DFT results

| Formula | Symmetry | Case | Functional | Remark | Result |
|---|---|---|---|---|---|
| Cu1 In1 Ni1 | P3m1 | - | DFT (PBE) | - | E$_f$ 0.0 eV per atom |
| Hg2 S4 Se1 Zn3 | R3m | (11$\bar{2}$0) face, 4.0 Å thin film | r2SCAN meta-GGA | - | electron affinity (EA) 3.8 eV |
| Hf1 O6 Zr2 | C2 | - | DFT (PBEsol) | - | electron band mass 0.63 mₑ |
| NaCl-type tin(II) selenide | - | (001) face, 14.9 Å thin film | DFT (PBE) | doubtful: it includes the strain energy of another functional's geometry | γ$_{surf}$ 0.1 J m⁻² |